- Pd8Al2Te in C2/m: r2SCAN meta-GGA unscreened plasma energy of free electrons 4.62 eV, least unscreened plasma energy over polarisations 3.74 eV, plasmonic quality −ε1/ε2 at 633 nm 0.22, sunlight absorbed by an opaque piece 39 %, daylight through a 10 nm film 28 %, width of hyperbolic range 0.00 eV